{"formula": "Li3AsO4", "sg": "I-42m, tetragonal", "xc": "GAM", "electron effective mass [m₀]": 0.59}
{"formula": "FeNiAs", "sg": "P-62m, hexagonal", "xc": "SevenNet-0 (machine-learned potential)", "remark": "not the ground state", "formation energy per atom [eV/atom]": -0.16}
{"formula": "Mg2Zn2Se3Te", "sg": "Pm, monoclinic", "xc": "PET-OMAD-S (machine-learned potential)", "formation energy per atom [eV/atom]": -0.85}
{"formula": "CsRbPb2F6", "sg": "Pm", "xc": "WC", "V/N [A^3/atom]": 24.2}
{"formula": "MgCd2Sn", "sg": "P4/mmm, tetragonal", "xc": "HSE06", "bulk modulus K [GPa]": 49}
{"formula": "K2TlAsCl6", "sg": "R3, rhombohedral", "xc": "PBEsol", "calculated direct gap Eg,dir [eV]": 2.045}
{"formula": "V4SnO2Se", "sg": "P-6m2, hexagonal", "xc": "PBEsol", "formation energy per atom [eV/atom]": -0.95}
{"formula": "Al6Ge5", "sg": "R-3c, rhombohedral", "xc": "HSE06", "calculated band gap [eV]": 0.85}
{"formula": "CdHg4Se4Te", "sg": "Cm, monoclinic", "xc": "MACE-MPA-0 (machine-learned potential)", "formation energy per atom [eV/atom]": -0.29}
{"formula": "CsCuC2", "sg": "P42/mmc, tetragonal", "case": "uniaxially strained by +1.5% along [110], zero transverse strain", "xc": "r2SCAN", "static dielectric constant": 6.7}
{"formula": "Ti2VSn", "sg": "Ama2, orthorhombic", "xc": "WC", "remark": "doubtful: it includes the strain energy of another functional's geometry", "formation energy per atom [eV/atom]": -0.22}
{"formula": "BaPdO3", "sg": "P63/mmc, hexagonal", "xc": "r2SCAN+rVV10", "V/N [A^3/atom]": 14.5}
{"formula": "CaZn2Al2", "sg": "P4/mmm", "xc": "MACE-MPA-0 (machine-learned potential)", "V/N [A^3/atom]": 19.4}
{"formula": "SnBi3", "sg": "R-3m, rhombohedral", "xc": "r2SCAN+rVV10", "DOS near EF (about ±0.2 eV) [states/eV per atom]": 0.485}
{"formula": "Ta3Ge4Si2", "sg": "C222, orthorhombic", "xc": "HSE06", "calculated band gap [eV]": 0.00}
{"formula": "Sn3Ge2C", "sg": "I-4m2", "xc": "SevenNet-0 (machine-learned potential)", "remark": "doubtful: it relaxed to a cell whose proportions differ from the given one's by over 8%", "frequency of the lowest Γ-point optical mode (negative values denote imaginary frequencies) [cm-1]": 39.44}